According to DFT-r2SCAN, the Ta adatom on Al/Ta-terminated D022 Al3Ta(112) (ideal cut) (remark: this method missed its lab check on pure metals' adatoms; its lowest form is Ta on Al's site plus Al adatom; a lower path may exist; uses lower magnetic states in which it wasn't relaxed) has a saddle-point energy relative to the unreconstructed defect (across [11-1]) of 0.52 eV.